DFT results

The (110) surface of Ca4LaSe5 [I4/mmm] (8.9 Å film) was studied in HISS, where its computed band gap equals 0.00 eV. A (11-20) slab of Cu2NiRu [R3m] (film thickness 3.9 Å) was studied in HSE03, where its computed band gap equals 0.00 eV. Within HLE17, a (0 0 1) slab of LaAsP [P2_1/c] (film thickness 10.1 Å) is found to have a computed band gap of 0.44 eV. Within vdW-DF, a (001) film of MoNiB2 (about 13 Å thick (on the ordered crystal's own axes), with Pt for the outermost Ni) is found to have a computed band gap of 0.00 eV. Within GGA-PBEsol, a (1 0 0) slab of Nb2SnBaO8 [C2/m] (film thickness 9.0 Å) is found to have a computed band gap of 1.60 eV. WVGeSi3 [P4mm] was studied in LDA, where its computed band gap equals 0.00 eV. GaAl4PAs4 [Imm2] was studied in HSE12s+SOC, where its computed band gap equals 2.00 eV. Within HSE06+D3, In2TeS4 [C2/m] is found to have a computed band gap of 1.72 eV. A (10-10) film of SnAs (about 10 Å thick) was studied in HSE, where its computed band gap equals 0.00 eV. The (100) surface of Pd4Au2Cu5 [C2/m] (6.4 Å film) was studied in r2SCAN+SOC, where its computed band gap equals 0.00 eV. Within HSE, a (0 0 1) slab of CoSe2 [Fd-3m] (film thickness 7.2 Å) is found to have a computed band gap of 0.00 eV. As measured, bulk CoSe2 (pyrite, Pa-3) has a band gap of 0 eV (a metal, no gap). Within r²SCAN, a (001) slab of BiSc3Te2 (around 12 Å in thickness, indices relative to the ordered structure's axes, outermost Te exchanged for S) is found to have a computed band gap of 0.00 eV.